[DFT-PBE] cubic Laves phase Pd₂Sr [Fd3̄m, no. 227]: density of states within about 0.4 eV of the Fermi level = 0.460 states/eV per atom
[DFT-PBE] NiCoSi₂ [Pmm2, no. 25]: density of states within about 0.4 eV of the Fermi level = 0.368 states/eV per atom, spin polarisation near the Fermi level = -21.81 %, largest spin moment on one atom = 0.382 μB
[DFT (LDA)] HfTaNb2C4 [P-6m2], 1 + 1 superlattice: density of states within about 0.4 eV of the Fermi level = 0.324 states/eV per atom
[r²SCAN+rVV10] FeLi₂O₂ [P3̄m1, no. 164]: density of states within about 0.4 eV of the Fermi level = 0.290 states/eV per atom, spin polarisation near the Fermi level = -100 %, largest spin moment on one atom = 3.622 μB
[DFT-PBEsol] Pt₃Co₃Mo₂ [P4̄m2, no. 115]: density of states within about 0.4 eV of the Fermi level = 1.257 states/eV per atom, spin polarisation near the Fermi level = 7.21 %, largest spin moment on one atom = 0.884 μB
[WC] NbTaN₂ [P6̄m2, no. 187]: density of states within about 0.4 eV of the Fermi level = 0.098 states/eV per atom
[DFT (LDA)] TiSeS [P3̄m1, no. 164], 2:2 superlattice (remark: doubtful): density of states within about 0.4 eV of the Fermi level = 0.301 states/eV per atom
[DFT-r2SCAN] TaTiN₂ [P6̄m2, no. 187]: density of states within about 0.4 eV of the Fermi level = 0.425 states/eV per atom
[DFT (LDA)] PtPdGe₂ [Pmc2₁, no. 26], 1:1 superlattice: density of states within about 0.4 eV of the Fermi level = 0.303 states/eV per atom
[PBE+D3(BJ)] WVS2Te2 [P3m1]: density of states within about 0.4 eV of the Fermi level = 0.359 states/eV per atom, spin polarisation near the Fermi level = -27.60 %, largest spin moment on one atom = 0.628 μB
[DFT-PBE] VHfO₄ [Cmmm, no. 65], 1:1 superlattice (remark: doubtful): density of states within about 0.4 eV of the Fermi level = 0.404 states/eV per atom, spin polarisation near the Fermi level = 99.11 %
[revPBE] HfZrW2N4 [P-6m2], 1 + 1 superlattice: density of states within about 0.4 eV of the Fermi level = 0.187 states/eV per atom
[DFT-r2SCAN] NbTa₂N₃ [P6̄, no. 174]: density of states within about 0.4 eV of the Fermi level = 0.105 states/eV per atom
[WC] Cu₃Ni₂Co [P3m1, no. 156]: density of states within about 0.4 eV of the Fermi level = 0.862 states/eV per atom, spin polarisation near the Fermi level = -45.87 %, largest spin moment on one atom = 1.692 μB
[WC] CuRh [R-3m], 1 + 1 superlattice (remark: doubtful): density of states within about 0.4 eV of the Fermi level = 1.133 states/eV per atom
[DFT-PBEsol] CuNiMnIn [P4/mmm], 2 + 2 superlattice: density of states within about 0.4 eV of the Fermi level = 0.555 states/eV per atom, spin polarisation near the Fermi level = -28.08 %, largest spin moment on one atom = 3.549 μB
[WC] FeZnLi₄O₄ [P3̄m1, no. 164], 1:1 superlattice: density of states within about 0.4 eV of the Fermi level = 0.174 states/eV per atom, spin polarisation near the Fermi level = -100 %, largest spin moment on one atom = 3.526 μB
[SCAN] MoZr₂HfC₄ [Cm, no. 8]: density of states within about 0.4 eV of the Fermi level = 0.282 states/eV per atom
[revPBE+D3(BJ)] Ga₂Al₂N₂PAs [Pm, no. 6], 3:3 superlattice: density of states within about 0.4 eV of the Fermi level = 0.100 states/eV per atom
[DFT-PBE] NbZrCaBaO₆ [Amm2, no. 38], 2:2 superlattice: density of states within about 0.4 eV of the Fermi level = 0.147 states/eV per atom
[DFT-PBE] AlZr₂AsTe₂ [P4̄m2, no. 115]: density of states within about 0.4 eV of the Fermi level = 0.220 states/eV per atom
[DFT-PBE] Al₂In₂PNSb₂ [P3m1, no. 156], 2:2 superlattice: density of states within about 0.4 eV of the Fermi level = 0.139 states/eV per atom
[DFT (LDA)] Pt2SeSTe2 [P3m1], 2 + 2 superlattice: density of states within about 0.4 eV of the Fermi level = 0.308 states/eV per atom
[DFT (LDA)] 6R-tantalum(IV) sulfide: density of states within about 0.4 eV of the Fermi level = 0.508 states/eV per atom
[DFT-PBEsol] AlMgAg₄Sc₂ [P4/mmm, no. 123], 1:1 superlattice: density of states within about 0.4 eV of the Fermi level = 0.511 states/eV per atom
[DFT (LDA)] MoTiSe₄ [P6̄m2, no. 187]: density of states within about 0.4 eV of the Fermi level = 0.332 states/eV per atom
[DFT-PBEsol] LiB [P63/mmc]: density of states within about 0.4 eV of the Fermi level = 0.131 states/eV per atom
[DFT-PBE] NiPtCoMn [P4/mmm, no. 123]: density of states within about 0.4 eV of the Fermi level = 1.132 states/eV per atom, spin polarisation near the Fermi level = -5.22 %, largest spin moment on one atom = 3.030 μB
[PW91] Ni₂PtPdCo₂ [P3m1, no. 156], 1:1 superlattice: density of states within about 0.4 eV of the Fermi level = 1.165 states/eV per atom, spin polarisation near the Fermi level = -67.74 %, largest spin moment on one atom = 1.825 μB
[SCAN] TiHf [P6̄m2, no. 187], 1:1 superlattice: density of states within about 0.4 eV of the Fermi level = 0.993 states/eV per atom
[DFT-r2SCAN] Pt₂Ni₂GeSi₃ [Pm, no. 6], 1:1 superlattice: density of states within about 0.4 eV of the Fermi level = 0.306 states/eV per atom
[DFT-PBEsol] ZnFeSb₂ [P3̄m1, no. 164]: density of states within about 0.4 eV of the Fermi level = 0.804 states/eV per atom, spin polarisation near the Fermi level = -45.13 %, largest spin moment on one atom = 0.980 μB